| crystal | symmetry | case | observed | functional | remark | result |
|---|---|---|---|---|---|---|
| Pt2MoGe3 | Pmc2_1, no. 26 | (010) surface plane, 9.3 Å slab | - | WC | doubtful: it includes the strain energy of another functional's geometry | γ_surf 2.27 J m⁻² |
| TeBr4 (tellurium(IV) bromide) | C2/c, no. 15 | - | - | r2SCAN+D3(BJ) | - | cell parameter a 12.56 angstrom; b 7.871 angstrom; unit cell dimension c 6.882 angstrom |
| Rh5Fe4Mg | P4/mmm, no. 123 | (110) surface plane, 4.2 Å slab | - | PBEsol | - | vacuum work function 4.74 eV |
| CaUO4 (calcium monouranate) | R-3m, no. 166 | - | - | PBEsol | - | maximum zone-centre phonon frequency ω_max of the modelled cell 691.0 cm⁻¹ |
| ceria (ceric oxide) | - | (111) surface plane, 6.2 Å slab | CeO2 (Fm-3m): mean surface energy 0.86 J/m² (surface enthalpy, hydrated surface, averaged over facets, calorimetry on nanoparticles) | optB88-vdW | doubtful: it includes the strain energy of another functional's geometry | γ_surf 0.87 J m⁻² |
| tetragonal AlPt3 | P4/mbm, no. 127 | Pt-site Bi (BiPt) (site 3 of 3), substitution level 1/24 | - | vdW-DF3-opt1 | - | density of states N(E) averaged over approximately EF ± 0.4 eV 0.436 states/eV per atom |
| Sn2Pb6Se7Te | Pm, no. 6 | Se-site Sb (SbSe) (site 4 of 7), substitution level 1/14 | - | HSE06 | - | calculated maximum gap around the Fermi energy 0.463 eV; calculated gap between the highest occupied and lowest unoccupied levels 0.000 eV |
| MoGeO2 | R-3m, no. 166 | (11-20) surface plane, 8.4 Å slab | - | PBEsol | - | vacuum work function 3.78 eV |
| Al2VB2O7 | R32, no. 155 | vanadium-site Hf (Hf_V), substitution level 1/4 | - | r2SCAN | - | cell parameter a 4.666 angstrom; unit cell dimension c 23.14 angstrom; doped-site bond distance d_avg, averaged over the 6 nearest neighbours 2.261 angstrom; volumetric strain based on volume per atom 1.122 % |
| CdMgRb2F6 | Fm-3m, no. 225 | - | - | HSE06 | - | calculated maximum gap around the Fermi energy 7.288 eV; calculated gap between the highest occupied and lowest unoccupied levels 7.288 eV |
| SnPt3Sr2 | R-3m, no. 166 | neutral native Pt interstitial (Pt_i), 24-atom supercell, referenced to the pure elements | - | LDA | doubtful: it includes the strain energy of another functional's geometry | defect formation enthalpy ΔHf 2.36 eV |
| Al2PtNiCo3Ti3 | Cm, no. 8 | - | - | GAM | doubtful: it includes the strain energy of another functional's geometry | enthalpy of formation -0.44 eV atom⁻¹ |